Simulation summary

Mg-doped SiO₂ glass (6 cation % Mg) by r2SCAN+rVV10 (remark: a learned potential made the glass) → Cahill minimum lattice thermal conductivity at 300 K 1.0 W/(m K), glass-limit thermal conductivity from Cahill's formula for T ≫ ΘD 1.2 W/(m K), compressional wave velocity 5.80 km/s, transverse speed of sound 3.51 km/s